Simulation summary

rigid-ion Morse (force field) predicts that LiNbO3-type ZnTiO3 (+2.4% uniaxial strain parallel to [0001]) has a strain-induced change in total energy of 5.418 meV atom⁻¹ and a uniaxial stress (tension positive) of 7.165 GPa. PET-OMAD-S (machine-learned potential) gives cesium niobium iodide (Cs2NbI6) (Fm-3m, no. 225) ((110) in-plane biaxial strain of +2.4%) a strain-induced change in total energy of 3.126 meV atom⁻¹ and an average in-plane stress (tensile positive) of 0.506 GPa. EAM (force field) gives B2 PdAl (+1.6% biaxial strain in (001), no Poisson relaxation) a strain-induced change in total energy of 3.949 meV atom⁻¹ and an average in-plane stress (tensile positive) of 2.470 GPa. EAM (force field) predicts that Ta (Im-3m) (+3.38% shear strain between [001] and [110]) has a strain-induced change in total energy of 5.657 meV atom⁻¹ and a shear stress of 3.010 GPa. r²SCAN predicts that Cs2Sr2PAs (P4mm, no. 99) (-2.25% biaxial strain in (001), no Poisson relaxation) has a strain-induced change in total energy of 6.537 meV atom⁻¹ and an average in-plane stress (tensile positive) of -1.125 GPa. EAM (force field) gives intermetallic W3Mo3Pt2 (P-4m2, no. 115) ((001) in-plane biaxial strain of +1.2%) a strain-induced change in total energy of 1.196 meV atom⁻¹ and an average in-plane stress (tensile positive) of 0.902 GPa. PET-OMat-S (machine-learned potential) gives In2Al5P5Sb2 (R3m, no. 160) ([11-20] axis strained by +3%, remaining dimensions unchanged) a strain-induced change in total energy of 7.206 meV atom⁻¹ and a uniaxial stress (tension positive) of 3.044 GPa. GGA-PBEsol predicts that hafnium sulfide (Hf2S) (P63/mmc, no. 194) (+2.25% shear, axes [0001] and [11-20]) has a strain-induced change in total energy of 3.151 meV atom⁻¹ and a shear stress of 2.364 GPa. GGA-PBEsol gives indium aluminum gallium arsenide (In8AlGaAs10) (Cm, no. 8) (+1% uniaxial strain parallel to [010]) a strain-induced change in total energy of 0.632 meV atom⁻¹ and a uniaxial stress (tension positive) of 0.770 GPa. PBEsol+D3 predicts that magnesium cadmium zinc oxide (Mg2CdZnO4) (Pm, no. 6) (+1.6% uniaxial strain parallel to [100]) has a strain-induced change in total energy of 0.828 meV atom⁻¹ and a uniaxial stress (tension positive) of 1.319 GPa. HSE predicts that scandium tungsten oxide (Sc6WO12) (R-3, no. 148) (+2.4% biaxial strain in (0001), no Poisson relaxation) (remark: doubtful: two programs disagree under PBEsol) has a strain-induced change in total energy of 15.38 meV atom⁻¹. PET-OMat-S (machine-learned potential) gives intermetallic ZrPt6Ag (P4/mmm, no. 123) ((001) in-plane biaxial strain of -2.4%) a strain-induced change in total energy of 12.67 meV atom⁻¹ and an average in-plane stress (tensile positive) of -5.434 GPa. PET-OMAD-S (machine-learned potential) predicts that platinum sulfide (PtS) (P42/m, no. 84) ((100) in-plane biaxial strain of +2%) has a strain-induced change in total energy of 8.420 meV atom⁻¹ and an average in-plane stress (tensile positive) of 3.887 GPa. GGA-PBEsol predicts that Pt2Ge2TeSe (P21, no. 4) (+2% uniaxial strain parallel to [010]) has a strain-induced change in total energy of 4.954 meV atom⁻¹ and a uniaxial stress (tension positive) of 4.181 GPa. MACE-MPA-0 (machine-learned potential) predicts that intermetallic Ir3CuAl6 (P3m1, no. 156) ((0001) in-plane biaxial strain of -1%) has a strain-induced change in total energy of 3.070 meV atom⁻¹ and an average in-plane stress (tensile positive) of -3.164 GPa. PET-MAD-S 1.6 (machine-learned potential) predicts that SrIr2P2 (I4/mmm) (+3% uniaxial strain along [110], other dimensions held) has a strain-induced change in total energy of 11.95 meV atom⁻¹ and a uniaxial stress (tension positive) of 6.176 GPa.